DFT-r2SCAN run on orthorhombic Sc3CoSb2 (No. 62) finished: Sc-3d N(EF) per eV per Sc atom = 0.57, Co-3d N(EF) per eV per Co atom = 0.46, Sb-5s N(EF) per eV per Sb atom = 0.006, Sb-5p N(EF) per eV per Sb atom = 0.090
DFT-r2SCAN run on Zr6CoZn (I4/mmm) finished: imaginary part of the dielectric constant due to interband transitions at 0.5 eV = 71, imaginary part of the dielectric constant due to interband transitions at 0.75 eV = 57, imaginary part of the dielectric constant due to interband transitions at 1 eV = 45, imaginary part of the dielectric constant due to interband transitions at 1.25 eV = 35, imaginary part of the dielectric constant due to interband transitions at 1.5 eV = 28, imaginary part of the dielectric constant due to interband transitions at 2 eV = 22
DFT-r2SCAN run on RhPtGaAl (P4mm) finished: hyperbolic window width = 0.00 eV, interband ε2 averaged over 800–2500 nm = 26
r²SCAN+U+rVV10 run on hohmannite (Fe2O(SO4)2·8H2O) (No. 2) finished: mean Fe Bader volume = 7.6 Å³, mean H Bader volume = 1.8 Å³, mean S Bader volume = 3.5 Å³, mean O Bader volume = 16.2 Å³